Simulation summary

Compound  Space group  Functional  Result  experimental value
orthorhombic CsErCdTe3  No. 63  r2SCAN+rVV10  density 6.01 g/cm³; energy above competing phases -19 meV/atom  density 6.016 g/cm³ (orthorhombic, X-ray density)
tetragonal MgPd2In4  No. 123  r2SCAN  density 8.16 g/cm³; energy above competing phases 64 meV/atom; cohesive energy 3.18 eV/atom; states at Fermi level 0.30 per eV per atom  -
antipovite (Cu5O2(PO4)2)  -  r2SCAN+U  density 4.76 g/cm³  -
La2CuInSe5  Pnma  r2SCAN  density 6.40 g/cm³; energy above competing phases 0 meV/atom; cohesive energy 4.53 eV/atom  -
tetragonal Zr4CuGe  No. 124  r2SCAN  density 7.05 g/cm³; energy above competing phases 42 meV/atom; cohesive energy 5.51 eV/atom; states at Fermi level 1.09 per eV per atom  -
orthorhombic BaSn2O3  No. 63  r2SCAN+rVV10  density 5.47 g/cm³; energy above competing phases 162 meV/atom; cohesive energy 4.92 eV/atom  -
tetragonal Fe5GaAl2  No. 123  r2SCAN  density 7.21 g/cm³; cohesive energy 4.15 eV/atom  -
tetragonal ZnMnTeO6  No. 102  r2SCAN+U  density 6.09 g/cm³; energy above competing phases 10 meV/atom  -
tetragonal LaHg2Bi  No. 123  PBEsol  density 11.63 g/cm³; energy above competing phases -21 meV/atom; states at Fermi level 0.39 per eV per atom  -
cubic perovskite BaNbO3  Pm-3m  r2SCAN+rVV10  density 6.76 g/cm³; energy above competing phases -25 meV/atom; cohesive energy 6.70 eV/atom; states at Fermi level 0.25 per eV per atom  -
orthorhombic CaPtSn  No. 62  r2SCAN  density 8.75 g/cm³; energy above competing phases -81 meV/atom; cohesive energy 4.68 eV/atom; states at Fermi level 0.38 per eV per atom  -
rhombohedral Sc5Zr3N8  No. 166  r2SCAN  density 5.45 g/cm³; energy above competing phases 3 meV/atom; cohesive energy 6.85 eV/atom; states at Fermi level 0.21 per eV per atom  -
L-Mg2NF  -  r2SCAN  density 3.10 g/cm³; energy above competing phases 4 meV/atom; cohesive energy 4.29 eV/atom  density 3.07 g/cm³ (tetragonal, X-ray density, powder X-ray diffraction)
2H-lead diiodide  No. 164  r2SCAN+rVV10  density 6.03 g/cm³; energy above competing phases -732 meV/atom; cohesive energy 2.74 eV/atom  density 6.16 g/cm³ (2H), cohesive energy 2.02 eV per atom (heats of formation)
orthorhombic LuPdGa  No. 62  r2SCAN  density 10.44 g/cm³; energy above competing phases -51 meV/atom; cohesive energy 4.67 eV/atom; states at Fermi level 0.50 per eV per atom  -
tetragonal Ga4GeBi2Se  No. 121  r2SCAN+rVV10  density 6.42 g/cm³; energy above competing phases 53 meV/atom; cohesive energy 3.10 eV/atom; states at Fermi level 0.01 per eV per atom  -
hexagonal Sc2GaTe  No. 194  r2SCAN  density 5.01 g/cm³; energy above competing phases 180 meV/atom; cohesive energy 4.14 eV/atom; states at Fermi level 0.53 per eV per atom  -
orthorhombic Ta13W3  No. 38  r2SCAN  density 17.17 g/cm³; energy above competing phases 22 meV/atom; cohesive energy 7.94 eV/atom; states at Fermi level 1.05 per eV per atom  -
trigonal Nb3W2Mo4  No. 164  r2SCAN  density 11.63 g/cm³; energy above competing phases 9 meV/atom; cohesive energy 6.52 eV/atom; states at Fermi level 0.45 per eV per atom  -
MgGaF5  C2/c  r2SCAN  density 3.81 g/cm³; energy above competing phases 40 meV/atom; cohesive energy 4.54 eV/atom  -
tetragonal BaPd2O4  No. 88  r2SCAN  density 6.72 g/cm³; energy above competing phases 75 meV/atom; cohesive energy 4.35 eV/atom; states at Fermi level 0.46 per eV per atom  -
tetragonal Y2Cu2Sn  No. 127  MS2  density 6.75 g/cm³; states at Fermi level 0.55 per eV per atom  -
monoclinic NaTa3O8  No. 14  r2SCAN  density 7.94 g/cm³; energy above competing phases 0 meV/atom; cohesive energy 6.99 eV/atom  -
monoclinic GeAsSe  No. 12  rev-vdW-DF2  density 5.02 g/cm³; energy above competing phases 71 meV/atom  GeAsSe (orthorhombic): density 5.03 g/cm³ (calculated from X-ray cell)